formula; symmetry; case; theory; result
trigonal TaSi₂; P3₁12; -; MVS; density of states within about 0.4 eV of the Fermi level 0.260 states/eV per atom
BeP2; P21/c; (001) surface, 3.4 Å film; PBEsol+D3(BJ); ionization energy 5.49 eV